hexagonal LaNiPd in #187 by r²SCAN -> states at the Fermi level 0.96 per eV per atom
hexagonal Al12O19Sr in #186 by r2SCAN shifted to the HSE06 gap -> onset of direct absorption at 1 per μm 7.00 eV, computed onset above band gap 0.46 eV, onset of direct absorption at 10 per μm 8.37 eV, direct absorption at 589 nm 0.00 per μm, efficiency of an ideal solar cell 0.5 μm thick by direct absorption 0.0 %
CsCoNpS3 in Cmcm by r2SCAN+rVV10 -> nearest neighbours (Co–S) 2.27 Å, nearest neighbours (Np–S) 2.69 Å, nearest neighbours (Cs–S) 3.46 Å
tetragonal Mn2O8SrV2 in #110 by r2SCAN+U -> energy above hull 0.0 meV/atom, density 4.23 g/cm³
Sc2V3Ge4 in Pnma by r²SCAN -> electrons per atom (filled shells, Sc 3d) 2.0, band centre from the Fermi level (filled shells, Sc 3d) -2.12 eV, electrons per atom (filled shells, V 3d) 4.0, band centre from the Fermi level (filled shells, V 3d) -1.67 eV, electrons per atom (filled shells, Ge 4s) 1.4, band centre from the Fermi level (filled shells, Ge 4s) -9.21 eV
hexagonal Ag3Pd2Y in #191 by r²SCAN -> absorption of a small sphere in water (400 to 700 nm) 23 μm²/μm³, absorption of a small sphere in water (700 to 1350 nm) 5.4 μm²/μm³
alpha-P2W by r²SCAN -> colour CIELAB (L*) 73, colour CIELAB (a*) -3, colour CIELAB (b*) 0.00, colour CIELAB (C*) 3
orthorhombic Nb2TaTi6 in #72 by r²SCAN -> quadrupole coupling size (Nb) 41.8 MHz, highest NQR line (Nb) 6.77 MHz
MnP-type PdSi by r²SCAN -> permittivity at 633 nm (ε1) 6.6, permittivity at 633 nm (ε2) 18
orthorhombic Cl2Cu2FeO in #36 by r2SCAN+U shifted to the HSE06 gap -> computed onset above band gap 0.39 eV, onset of direct absorption at 10 per μm 3.98 eV, direct absorption at 589 nm 0.00 per μm, efficiency of an ideal solar cell 0.5 μm thick by direct absorption 5.5 %
RbKAsCl6 in P312 by r2SCAN+rVV10 -> field gradient Vzz (Rb) -0.059 ×10²¹ V/m², field gradient's asymmetry (Rb) 0.00, quadrupole coupling size (Rb) 0.191 MHz, highest NQR line (Rb) 0.095 MHz, field gradient Vzz (K) 1.73 ×10²¹ V/m², field gradient's asymmetry (K) 0.00
C13H14BrNO2S2 in P-1 by r2SCAN + spin-orbit coupling -> r2SCAN gap with the coupling 2.27 eV